Simulation summary

Task: estimate the DFT-r2SCAN result for Ba11Bi9O30 [P-1].
Answer: average Bader volume of Ba 23.9 Å^3, average Bader volume of Bi 14.2 Å^3 and average Bader volume of O 14.9 Å^3

Task: estimate the DFT-r2SCAN result for Th2Ga [I4/mcm].
Answer: average Bader volume of Th 29.9 Å^3 and average Bader volume of Ga 23.5 Å^3

Q: What does DFT-r2SCAN give for BaSnV2O8 [P-3]?
A: The average Bader volume of Ba is 24.7 Å^3, the average Bader volume of Sn is 9.7 Å^3, the average Bader volume of V is 7.7 Å^3 and the average Bader volume of O is 16.9 Å^3.

Q: What does r²SCAN+rVV10 give for Y2I2Cl [C2/m]?
A: The average Bader volume of Y is 23.6 Å^3, the average Bader volume of I is 44.3 Å^3 and the average Bader volume of Cl is 28.8 Å^3.

Q: What does DFT-r2SCAN give for La(HCO2)3 [R3m]?
A: The average Bader volume of La is 18.1 Å^3, the average Bader volume of H is 5.0 Å^3, the average Bader volume of C is 6.0 Å^3 and the average Bader volume of O is 14.6 Å^3.

Q: What does DFT-r2SCAN give for InF3 [Pnma]?
A: The average Bader volume of In is 11.1 Å^3 and the average Bader volume of F is 16.3 Å^3.

Q: What does DFT-r2SCAN give for NaSr3RuO6 [R-3c]?
A: The average Bader volume of Na is 7.9 Å^3, the average Bader volume of Sr is 16.5 Å^3, the average Bader volume of Ru is 9.7 Å^3 and the average Bader volume of O is 14.5 Å^3.

Q: What does DFT-r2SCAN give for ZnPtIrO6 [P-31c]?
A: The average Bader volume of Zn is 9.2 Å^3, the average Bader volume of Pt is 12.2 Å^3, the average Bader volume of Ir is 10.8 Å^3 and the average Bader volume of O is 11.2 Å^3.

Task: estimate the DFT-r2SCAN result for Sc2HfP3 [C2/m].
Answer: average Bader volume of Sc 10.5 Å^3, average Bader volume of Hf 13.2 Å^3 and average Bader volume of P 25.4 Å^3

Q: What does DFT-r2SCAN give for NbGe2 [P6422]?
A: The average Bader volume of Nb is 14.6 Å^3 and the average Bader volume of Ge is 16.9 Å^3.

Task: estimate the DFT-r2SCAN result for sillenite Bi12GaO20.
Answer: average Bader volume of Bi 19.3 Å^3, average Bader volume of Ga 8.7 Å^3 and average Bader volume of O 13.9 Å^3

Task: estimate the DFT-r2SCAN result for HfRuC [P-62m].
Answer: average Bader volume of Hf 11.4 Å^3, average Bader volume of Ru 14.8 Å^3 and average Bader volume of C 10.9 Å^3